HSE06 hybrid DFT gives LiCa2AgBr6 [R3] (uniaxial [1-100] strain of +3%) a calculated band gap of 4.54 eV.
HSE06 hybrid DFT predicts that ordered Ta0.5Nb0.5PtPd4 [C2/m] (uniaxial [100] strain of +3%) has a volume of 15.3 Å³ per atom.
BEEF-vdW gives HfZrTiTeSe5 [P1] a volume of 27.5 Å³ per atom.
DFT (PBEsol) gives MgCd2Te3 [Cmc21] (-1.5% uniaxial strain along [001]) a volume of 33.7 Å³ per atom.